DFT results

We ran DFT-r2SCAN on W$_{3}$Ta$_{5}$ (space group Im$\bar{3}$m) (remark: doubtful) and found that its mixing energy relative to W and Ta in the Im$\bar{3}$m structure is -67.40 meV per atom.

We ran r2SCAN+D3(BJ)-ATM+SOC on WTa$_{3}$ (space group P4/mmm) (remark: doubtful) and found that its mixing energy relative to W and Ta in the Im$\bar{3}$m structure is -38.40 meV per atom.